DFT results

r2SCAN gives Fe3Co3Si2(11-20) (space group R3m) a work function φ of 4.8 eV. r2SCAN gives B2 ZrOs(110) a work function φ of 4.3 eV. r2SCAN predicts that Zr2SiAsTe2(001) (space group P-4m2) has a work function φ of 4.6 eV. r2SCAN gives YFeSi2(001) (space group P21/m) a work function φ of 4.5 eV. r2SCAN gives Ni2ZnP(100) (space group Pnma) (spin-restricted) a work function φ of 4.4 eV. r2SCAN predicts that the (113) surface of V2RhIr5 (space group P4/mmm) has a work function φ of 4.9 eV. r2SCAN gives HfZr4N(21-30) (space group P63/mmc) a work function φ of 3.3 eV. r2SCAN predicts that NiZnGa(110) (space group P42/mmc) (spin-restricted) has a work function φ of 4.3 eV. r²SCAN+rVV10 gives RhAu8(110) (space group I4/mmm) a work function φ of 5.2 eV. r2SCAN gives Fe6Ga2Al(10-1) (space group C2/m) a work function φ of 3.9 eV. PBEsol predicts that Sc6TcPd5(010) (space group Cmmm) has a work function φ of 3.8 eV. r2SCAN predicts that the (001) surface of Er2OsAl4Si2 (space group I4/mmm) has a work function φ of 3.1 eV. r2SCAN gives Ta5B6(111) (space group Cmmm) a work function φ of 4.3 eV. r2SCAN predicts that Pd6Ag5Sb(123) (space group Immm) has a work function φ of 4.7 eV. r2SCAN predicts that Ba3Al5(0001) (space group P63/mmc) has a work function φ of 2.3 eV. r2SCAN predicts that Y2SiTe(101) (space group I41/amd) has a work function φ of 3.8 eV. r2SCAN predicts that Sc2Pt(001) (space group Pnma) has a work function φ of 3.1 eV. r2SCAN predicts that L12 LaPd3(110) has a work function φ of 3.6 eV. r2SCAN gives Ta4W2Mo3(01-12) (space group P-3m1) a work function φ of 4.4 eV. r2SCAN predicts that Mn2Fe5Al(12-38) (space group R-3m) has a work function φ of 4.1 eV. r2SCAN predicts that La5Ru2(100) (space group C2/c) has a work function φ of 2.6 eV. r2SCAN predicts that Ca2Eu2In2N(101) (space group I41/amd) has a work function φ of 2.6 eV. r²SCAN+rVV10 predicts that Bi3OTe3(10-11) (space group P63/m) has a work function φ of 3.9 eV. r2SCAN gives Mn4Fe3Al(114) (space group Immm) a work function φ of 4.5 eV.